DFT results

rVV10 gives a neutral S vacancy defect (site 2 of 5) in W3TaS5Se3 [Pm] (24-atom cell, chemical potentials of the pure elements) a defect formation enthalpy ΔH_f of 3.51 eV.

BEEF-vdW predicts that a neutral Ca self-interstitial in Ga4InAu3Ca2 [P-4m2] (30-atom cell, chemical potentials of the pure elements) (remark: doubtful: it includes the strain energy of another functional's geometry) has a defect formation enthalpy ΔH_f of 1.59 eV.

r²SCAN+SOC predicts that a neutral C vacancy (site 2 of 2) in Sc3TaNb2C6 [C2/m] (36-atom cell, from the pure elements) (remark: doubtful: it includes the strain energy of another functional's geometry) has a defect formation enthalpy ΔH_f of 0.90 eV.

r²SCAN+D3(BJ)-ATM gives a neutral La vacancy defect (site 2 of 2) in Al2TiLa3O9 [Cmmm] (30-atom cell, chemical potentials of the pure elements) (remark: doubtful: it includes the strain energy of another functional's geometry) a defect formation enthalpy ΔH_f of 6.35 eV.

LDA predicts that neutral Mg on the Sn site in SnAu2Mg [P4/mmm] (32-atom cell, chemical potentials of the pure elements) (remark: doubtful: it includes the strain energy of another functional's geometry) has a defect formation enthalpy ΔH_f of -0.77 eV.

PBEsol predicts that a neutral Te vacancy defect in CuTa4Te4Se4 [I-4m2] (26-atom cell, chemical potentials of the pure elements) has a defect formation enthalpy ΔH_f of 2.31 eV.

MS-PBEl predicts that a neutral Zn self-interstitial in ZnHgMgS3 [P3m1] (48-atom cell, chemical potentials of the pure elements) (remark: doubtful: it includes the strain energy of another functional's geometry) has a defect formation enthalpy ΔH_f of 1.39 eV.

HSE06 gives a neutral N vacancy defect in AuPtSr2N [P4/mmm] (30-atom cell, chemical potentials of the pure elements) (remark: doubtful: it includes the strain energy of another functional's geometry) a defect formation enthalpy ΔH_f of 1.30 eV.

r2SCAN gives neutral P on the Ga site in GaPOS3 [P1] (36-atom cell, chemical potentials of the pure elements) a defect formation enthalpy ΔH_f of 3.28 eV.

PET-OMat-S (machine-learned potential) gives a neutral Hf vacancy defect in Pd2PtHf [P4/mmm] (32-atom cell, chemical potentials of the pure elements) a defect formation enthalpy ΔH_f of 3.72 eV.

r2SCAN gives a neutral O vacancy (site 1 of 3) in Ni3Se4O10Cl2 [C2/m] (38-atom cell, from the pure elements) (remark: not the ground state) a defect formation enthalpy ΔH_f of 1.50 eV.

HSE06 gives neutral Cu on the Si site (site 1 of 4) in CuNiLa2Si4 [Amm2] (32-atom cell, chemical potentials of the pure elements) (remark: doubtful: it includes the strain energy of another functional's geometry) a defect formation enthalpy ΔH_f of 0.99 eV.

rSCAN predicts that a neutral Cu vacancy defect (site 2 of 2) in InCu6Au [P-6m2] (24-atom cell, chemical potentials of the pure elements) (remark: doubtful: it includes the strain energy of another functional's geometry) has a defect formation enthalpy ΔH_f of 0.72 eV.

MACE-MPA-0 (machine-learned potential) gives a neutral Au-on-Sc antisite (8-fold site) in Sc3Pt2Au [P4/mmm] (24-atom cell, from the pure elements) a defect formation enthalpy ΔH_f of 1.41 eV.

AM05 gives a neutral Ga vacancy (next to 4 Sb) in In3Ga2P2Sb3 [Cm] (30-atom cell, from the pure elements) (remark: doubtful: it includes the strain energy of another functional's geometry) a defect formation enthalpy ΔH_f of 1.72 eV.

r2SCAN predicts that a neutral N vacancy defect (site 5 of 7) in Ga7InN7As [Pm] (32-atom cell, chemical potentials of the pure elements) has a defect formation enthalpy ΔH_f of 3.50 eV.